At the PBEsol level, the (100) surface of SrLaAgSe$_3$ (No. 11) (thickness t = 15.3 Å) shows an ionization energy of 5.22 eV.

According to HSE03, the (100) surface of MgZn$_2$Se$_3$ (No. 119) (thickness t = 8.1 Å) has an ionization energy of 6.43 eV.

At the HSE06 level, a slab model of the (110) surface of Cs$_2$TlMnCl$_6$ (thickness ≈ 8 Å, indices referred to the ordered cell, Br substituted for the outermost Cl) shows an ionization energy of 6.22 eV.

According to rVV10, a nanosheet of Zr$_3$S$_2$Se$_4$ (No. 12) (2-layer-thick film) has an ionization energy of 5.85 eV.